HSEsol gives CoAl2SeO8 [Cmmm, orthorhombic] (on the lattice of CoAl2TeO8) a net magnetization of 0.08 μB/atom. Measurements on Fe3Pt (Cu3Au type, Pm-3m) find a saturation moment per atom of 2.24 μB (0 K, ordered state). mBEEF predicts that L12 Fe3Pt (spins parallel) has a net magnetization of 2.31 μB/atom. As measured, unstrained LaFeO3 (orthorhombic perovskite, Pnma) has a saturation moment per atom of 0.0088 μB (single crystal, in a saturating field, weak ferromagnetic moment of canted antiferromagnet, bulk). DFT-LDA gives rhombohedral lanthanum iron oxide (-2% uniaxial strain along [11-20]) a net magnetization of 0.78 μB/atom. HISS gives UCo5Si3 [P4/mmm, tetragonal] (+1.5% biaxial strain in the (001) plane) a net magnetization of 0.97 μB/atom. HISS gives Nb2CrMn3Ni6 [C2/m] (on the lattice of Nb2CrMn3Ru6) a net magnetization of 1.41 μB/atom. r2SCAN meta-GGA predicts that USbBi [P4/nmm, tetragonal] (+3.6% biaxial strain in the (001) plane) has a net magnetization of 0.00 μB/atom. HSE06+D3(BJ) gives C10H6Br2CuI4N2 [P-1] a net magnetization of 0.04 μB/atom. DFT (PBEsol) predicts that Mn2Fe5In [I4/mmm, tetragonal] has a net magnetization of 1.45 μB/atom.